Q: What does PBEsol on HSE06 geometries give for the B_Si–Cr_i complex in diamond cubic elemental silicon (Fd-3m) (charge 0, spin 5/2, about C3v symmetry, nucleus: Si with 1 B at 2.16 Å, 3 Si at 2.37 to 2.46 Å and 1 Cr at 2.59 Å, 2.59 Å from the atom with the most spin, mean of 3 alike) (remark: the isotropic part lacks core polarization)?
A: The ²⁹Si a_iso is 3.22 MHz and the anisotropic HF interaction constant b for ²⁹Si (defined by A∥ = a + 2b) is -1.76 MHz.